First-principles data

TaFe2 (P63/mmc)
functional: r2SCAN meta-GGA
net magnetic moment μ: 1.44 Bohr magnetons per atom

BiAuTb (P6<sub>3</sub>mc)
functional: r2SCAN meta-GGA
bulk modulus B<sub>0</sub>: 64 GPa

In<sub>3</sub>Pt<sub>2</sub> (P6<sub>3</sub>/mmc)
functional: r2SCAN meta-GGA
average volume per atom: 21.5 Å3/atom

Al<sub>2</sub>MoNbTi<sub>4</sub> (I4/mmm)
functional: r2SCAN meta-GGA
heat of formation: -0.29 eV/atom

TaCsB<sub>2</sub>O<sub>6</sub> (Pmn2<sub>1</sub>)
functional: GGA-PBE
volumetric mass density: 4.76 g/cc
energy of cohesion: 6.60 eV/atom

NiMoAs (P-62m)
functional: r2SCAN meta-GGA
bulk modulus B<sub>0</sub>: 224 GPa

Lu₂TlAsSe₂ (#164)
functional: rev-vdW-DF2
average volume per atom: 25.9 Å3/atom

LiCsGeF<sub>6</sub> (Imma)
functional: r2SCAN meta-GGA
volumetric mass density: 4.07 g/cc
decomposition energy (negative if stable): 118 meV per atom
energy of cohesion: 4.14 eV/atom

antifluorite K<sub>2</sub>O (Fm-3m)
functional: HSE06 hybrid DFT
computed min. direct gap: 3.58 eV
volumetric mass density: 2.39 g/cc
decomposition energy (negative if stable): -139 meV per atom
measured: density 2.32 g/cm³ (cubic, 293 K, listed as specific gravity)

Zr<sub>3</sub>Lu<sub>3</sub>B<sub>2</sub>S<sub>4</sub> (P-3m1), spin-paired calculation
functional: GGA-PBE
bulk modulus B<sub>0</sub>: 116 GPa

PdCs<sub>2</sub>Se<sub>4</sub> (I-42d)
functional: r²SCAN+rVV10
net magnetic moment μ: 0.00 Bohr magnetons per atom

CoICl (Cc)
functional: r²SCAN+U+rVV10
computed min. direct gap: 2.42 eV